First-principles data

B diffusion along the coincidence interface of Rh(111) with two sheets of graphene, matched at 13:16 surface cells, rotated by 13.9°, graphene strained by -1.6% and -1.6% by r2SCAN+rVV10 (remark: the same calculation in r2SCAN missed its lab check; an idealized interface) => diffusion barrier of interstitial B along [-101] 0.69 eV, diffusion barrier of interstitial B along [1-21] 0.69 eV